Computed values

Q: What does DFT (r2SCAN) give for rutile vanadium dioxide (spin polarisation off) (remark: doubtful: it includes the strain energy of another functional's geometry)?
A: The energy relative to the ferromagnetic start is 219.7 meV per V atom.

Task: estimate the RPBE result for TiSi<sub>2</sub>O<sub>6</sub> (space group C2, No. 5) (+1.5% biaxial (001) strain at constant perpendicular cell length).
Answer: hole mass (harmonic mean over directions) 3.211 m_e, energy relative to the unstrained cell 1.479 meV/atom and mean in-plane stress, positive in tension 1.039 GPa

Task: estimate the HSE06@PBE result for Li<sub>2</sub>SbNbO<sub>6</sub> (space group R-3, No. 148) (uniaxially strained by +0.75% along [0001]).
Answer: computed smallest direct gap 5.213 eV

Task: estimate the rVV10 result for Lu<sub>2</sub>Ge<sub>2</sub>O<sub>5</sub> (space group P-3m1, No. 164).
Answer: volume 14.5 Å³/atom

Task: estimate the DFT (PBEsol) result for CoNiAl2 (space group P4/mmm) (at 6 GPa).
Answer: volume 11.1 Å³/atom

Q: What does PET-MAD-S 1.6+D3(BJ) (machine-learned potential) give for LiSbS2 (space group C2/c)?
A: The energy relative to the P-3m1 structure is -66.96 meV/atom.

Task: estimate the PBE+D3(BJ) result for KSb<sub>2</sub>NbO<sub>6</sub> (space group P4mm, No. 99).
Answer: volume 15.8 Å³/atom

Q: What does WC give for CdCl<sub>2</sub> (cadmium chloride) (space group P4<sub>2</sub>/mnm, No. 136)?
A: The electron effective mass is 0.31 m_e.

Task: estimate the GLLB-SC result for YAl<sub>3</sub>O<sub>6</sub> (space group R3, No. 146) (+2.4% uniaxial deformation along [0001], cell otherwise fixed).
Answer: computed band gap 8.59 eV

Q: What does DFT (r2SCAN) give for CsKMnF<sub>6</sub> (space group Cmcm, No. 63)?
A: The magnetic moment is 0.33 μB/atom.

Q: What does DFT (PBE) give for KSrHfBiO<sub>6</sub> (space group F-43m, No. 216) (remark: doubtful)?
A: The hole mass (harmonic mean over directions) is 1.382 m_e.

Task: estimate the GFN1-xTB (tight binding) result for InGaN<sub>2</sub> (space group P-4m2, No. 115) (uniaxially strained by +3% along [001]).
Answer: energy relative to the unstrained cell 2.855 meV/atom and uniaxial stress, positive in tension 2.102 GPa